Computed values

compound	system	theory	remark	result
La2O3(0001) (hexagonal phase, clean surface)	F atom (bonded to Mo, and to 2 La of the surface; one of 2 alike) of intact adsorbed MoF6, at a coverage of 0.83/nm²	PBEsol ΔSCF on r2SCAN+rVV10 geometries	its lab check passed, but had no case like this; partly dissociated, with a bond stretched by over 18%; at best metastable, as a reacted form is lower; a bond of the surface opens; a little less sure, as it converged slowly	F 1s binding energy (referenced to the vacuum level of the adsorbate-free surface, calibrated to one measured line) 689.07 eV
clean Cu(111) surface	F atom (in F5Mo; bonded to Mo, and to Cu of the surface; F-Mo 1.94 Å, F-surface Cu 2.14 Å; one of 2 alike) of the adsorbed product of the step MoF6 → MoF5* + F*, at a coverage of 1.14/nm²	PBEsol ΔSCF on r2SCAN+rVV10 geometries	its lab check passed, but had no case like this; may be in another magnetic state; the product may have lower forms	EB(F 1s) (EF = 0, calibrated to one experimental line) 683.77 eV
clean Al(111) surface	F atom (in C4F4; bonded to C; one of 4 alike) of reacted hexafluorobutadiene (split into 2 × F (on Al) and C4F4 (on Al)), at a coverage of 0.91/nm²	RPBE ΔSCF on r2SCAN+rVV10 geometries	its lab check passed, but had no case like this; other products may be lower	EB(F 1s) (EF = 0, calibrated to one experimental line) 685.38 eV
monoclinic-phase (001) HfO2 on top of a-SiO2	added F atom (bonded to 1 Si at 1.67 Å; 1.5 Å into the amorphous SiO2 from the interface) at an O vacancy with added 2 F (charge -2; 0.2 Å into the amorphous SiO2 from the interface) in a stack	HSE06 ΔSCF	atoms' shifts narrowly missed their lab check; one small model of the interface; atoms move off their sites	core-level F 1s binding energy (from the valence band maximum of monoclinic HfO2, calibrated to one measured line) 680.11 eV
(0001) Al0.25Ga0.75N capped with Al2O3	added F atom (bonded to 1 Al at 1.79 Å and 1 Ga at 1.92 Å with an angle of 164°; 0.6 Å into the Al0.25Ga0.75N from the interface at the Ga face (0001) of Al0.25Ga0.75N) at an N vacancy with added F (charge 0; 0.6 Å into the Al0.25Ga0.75N from the interface at the Ga face (0001) of Al0.25Ga0.75N) in a stack	PBEsol ΔSCF on HSE06 geometries	atoms' shifts narrowly missed their lab check; one small model of the interface; the glass has partly ordered	F 1s BE referenced to the Al0.25Ga0.75N VBM (calibrated to a single experimental peak) 684.67 eV
clean anatase TiO2(101)	F atom (bonded to Cl) of intact adsorbed ClF3, at a coverage of 0.86/nm²	PBEsol ΔSCF on r2SCAN+rVV10 geometries	its lab check passed, but had no case like this; at best metastable, as a reacted form is lower; less sure, as electrons probably drifted into a level that the hole pulls down	F 1s binding energy (referenced to the vacuum level of the adsorbate-free surface, calibrated to one measured line) 690.71 eV
β-Si3N4(0001) carrying 6.0 F nm⁻² and 6.0 NH nm⁻²	surface F atom (bonded to Si, and to Zr of the adsorbate; level with the adsorbate-free surface's top heavy atom) beside intact adsorbed ZrCl4, at a coverage of 0.67/nm²	r2SCAN ΔSCF on r2SCAN+rVV10 geometries	its lab check passed, but had no case like this	F 1s binding energy (referenced to the vacuum level of the adsorbate-free surface, calibrated to one measured line) 692.48 eV
F/a-SiO2 at 4.1 F atoms nm⁻²	F atom (in CF2; bonded to C; one of 2 alike) of reacted CF2 (inserted into a surface Si-O bond), at a coverage of 0.69/nm²	r2SCAN ΔSCF on r2SCAN+rVV10 geometries	its lab check passed, but had no case like this; one small patch, and a learned potential made the glass; the surface is metastable, as it has a lower form; other products may be lower	F 1s binding energy (referenced to the vacuum level of the adsorbate-free surface, calibrated to one measured line) 692.86 eV
Si(100)-(2×1), with one F on each dimer atom	surface F atom (bonded to Si, and to Zr of the adsorbate; 0.3 Å above the adsorbate-free surface's top heavy atom) beside intact adsorbed ZrCp(NMe2)3, coverage 0.85 per nm²	r2SCAN ΔSCF on r2SCAN+rVV10 geometries	its lab check passed, but had no case like this; at best metastable, as a reacted form is lower	F 1s binding energy (referenced to the vacuum level of the adsorbate-free surface, calibrated to one measured line) 690.86 eV
ZrO2(-111) (monoclinic, clean surface)	F atom (bonded to C; one of 3 alike) of intact adsorbed CF4, at a coverage of 0.75/nm²	r2SCAN ΔSCF on r2SCAN+rVV10 geometries	its lab check passed, but had no case like this	F 1s binding energy (referenced to the vacuum level of the adsorbate-free surface, calibrated to one measured line) 695.13 eV
β-phase Ga2O3 (010) facet with a hydroxyl layer of 5.8 terminally bound and 5.8 bridge-bonded OH per nm²	F atom (bonded to Mo, and to Ga of the surface; one of 3 alike) of intact adsorbed MoF6, at a coverage of 0.73/nm²	HSE06 ΔSCF on r2SCAN+rVV10 geometries	its lab check passed, but had no case like this; at best metastable, as a reacted form is lower; a bond of the surface opens	F 1s binding energy (referenced to the vacuum level of the adsorbate-free surface, calibrated to one measured line) 690.63 eV
clean W(110) surface	F atom (bonded to 2 W of the surface; one of 2 alike) of the adsorbed product of the step WF5* → WF4* + F* (earlier: WF6 dissociates at its bond to F), at a coverage of 0.88/nm²	RPBE ΔSCF on r2SCAN+rVV10 geometries	its lab check passed, but had no case like this; the product may have lower forms	EB(F 1s) (EF = 0, calibrated to one experimental line) 684.47 eV
fluorinated monoclinic HfO2(-111) with a surface F density of 18.3 × 10¹⁴ cm⁻²	surface F atom (bonded to 2 Hf; 3.1 Å below the adsorbate-free surface's top heavy atom) beside intact adsorbed TaCl5, at a coverage of 0.76/nm²	r2SCAN ΔSCF on r2SCAN+rVV10 geometries	its lab check passed, but had no case like this; the surface is metastable, as it has a lower form; partly dissociated, with a bond stretched by over 18%; a bond of the surface opens	F 1s binding energy (referenced to the vacuum level of the adsorbate-free surface, calibrated to one measured line) 693.39 eV
amorphous Al2O3 sandwiched between W(110) electrodes with 6.2 additional O atoms/nm²	added F atom (bonded to 1 Al at 1.81 Å and 1 W at 2.06 Å with an angle of 126°; 1.8 Å into the amorphous Al2O3 from the electrode's outer plane) at F on O's site (1.8 Å into the amorphous Al2O3 from the electrode's outer plane) in a stack	PBEsol ΔSCF on r2SCAN geometries	atoms' shifts narrowly missed their lab check; one small model of the interface; the stack has a lower, rebuilt form; includes a wider rearrangement of the stack; atoms move off their sites; the oxide's binding energies are probably too high	F 1s core-electron binding energy (CEBE) from the Fermi level, with one-line calibration to experiment 685.66 eV
orthorhombic Hf0.5Zr0.5O2(100) on amorphous SiO2	added F atom (bonded to 1 Hf at 1.92 Å; 0.7 Å into the amorphous SiO2 from the interface) at an O vacancy with added 2 F (charge 0; at the interface) in a stack	PBEsol ΔSCF on HSE06 geometries	atoms' shifts narrowly missed their lab check; one small model of the interface; the alloy is an ordered stand-in	core-level F 1s binding energy (from the valence band maximum of orthorhombic Hf0.5Zr0.5O2, calibrated to one measured line) 681.61 eV
clean (111) facet of bixbyite-structured Y2O3	F atom (bonded to 3 Y of the surface) of reacted MoF6 (split into F5Mo (on O and Y) and F (on Y)), at a coverage of 0.52/nm²	r2SCAN ΔSCF on r2SCAN+rVV10 geometries	its lab check passed, but had no case like this; other products may be lower	F 1s binding energy (referenced to the vacuum level of the adsorbate-free surface, calibrated to one measured line) 688.71 eV
bare (100) face of MgO	F atom (in F5W; bonded to W; one of 2 alike) of the adsorbed product of the step WF6 → WF5* + F*, at a coverage of 0.71/nm²	r2SCAN ΔSCF on r2SCAN+rVV10 geometries	its lab check passed, but had no case like this; the product may have lower forms	F 1s binding energy (referenced to the vacuum level of the adsorbate-free surface, calibrated to one measured line) 688.91 eV
Si0.5Ge0.5(100)-(2×1), with one Cl on each dimer atom	F atom (bonded to Si of the surface) of reacted XeF2 (split into Xe (with no bond to the surface), F (on Ge and Si) and F (on Si)), coverage 0.82 per nm²	PBEsol ΔSCF on r2SCAN+rVV10 geometries	its lab check passed, but had no case like this; one random arrangement of the alloy; other products may be lower	F 1s binding energy (referenced to the vacuum level of the adsorbate-free surface, calibrated to one measured line) 690.64 eV
bare, distorted (100) surface of cubic TaN	F atom (bonded to Si) of intact adsorbed SiF4, at a coverage of 0.65/nm²	r2SCAN ΔSCF on r2SCAN+rVV10 geometries	its lab check passed, but had no case like this; the thin slab distorts; the surface is metastable, as it has a lower form; partly dissociated, with a bond stretched by over 18%; the slab is probably too thin, so it may be 0.4 eV off	EB(F 1s) (EF = 0, calibrated to one experimental line) 686.11 eV
bare (110) face of GaAs	F atom (bonded to As of the surface) of reacted ClF3 (split into Cl (on As), F (on As) and 2 × F (on Ga)), at a coverage of 0.74/nm²	PBEsol ΔSCF on r2SCAN+rVV10 geometries	its lab check passed, but had no case like this; other products may be lower	F 1s binding energy (referenced to the vacuum level of the adsorbate-free surface, calibrated to one measured line) 689.22 eV
a-Al2O3/a-InGaZnO4 stack	added F atom (bonded to 3 Al at 1.92 to 2.08 Å; 1.3 Å into the amorphous Al2O3 from the interface) at W on Ga's site with added F (charge +2; at the interface) in a stack	r2SCAN ΔSCF on HSE06 geometries	atoms' shifts narrowly missed their lab check; one small model of the interface; includes a wider rearrangement of the stack; atoms move off their sites	core-level F 1s binding energy (on a scale that puts the mean O 1s line of the amorphous Al2O3 at 531 eV, calibrated to one measured line of each element) 686.72 eV
bare, unpassivated amorphous Al2O3	F atom (in F5W; bonded to W; one of 3 alike) of reacted WF6 (split into F5W (on Al and O) and F (on Al)), at a coverage of 0.90/nm²	r2SCAN ΔSCF on r2SCAN+rVV10 geometries	its lab check passed, but had no case like this; one small patch, and a learned potential made the glass; other products may be lower; less sure, as electrons probably drifted into a level that the hole pulls down	F 1s binding energy (referenced to the vacuum level of the adsorbate-free surface, calibrated to one measured line) 691.99 eV
In2O3(111) (bixbyite, hydroxylated, bridging OH: 3.4 nm⁻²)	F atom (in F5W; bonded to W; F-W 1.89 Å) of the adsorbed product of the step O-H* + WF6 → O-WF5* + HF, at a coverage of 0.56/nm²	r2SCAN ΔSCF on r2SCAN+rVV10 geometries	its lab check passed, but had no case like this; the product may have lower forms; less sure, as electrons probably drifted into a level that the hole pulls down	F 1s binding energy (referenced to the vacuum level of the adsorbate-free surface, calibrated to one measured line) 689.59 eV
SiO2/Si(001) system with nitrogen incorporation	added F atom (bonded to 1 Si at 1.61 Å; 0.7 Å into the amorphous SiO2 from the interface) at a Si dangling bond (backed by three Si, a model of the Pb1 centre) with added F (charge 0; at the interface) in a stack	PBEsol ΔSCF on HSE06 geometries	atoms' shifts narrowly missed their lab check; one small model of the interface	F 1s BE (vs. Si VBM, calibrated to one measured peak) 685.46 eV